With MACE-MPA-0 (machine-learned potential), we obtain for Ga1 O1 Y3 (Pm$\bar{3}$m) a bulk modulus K of 80 GPa.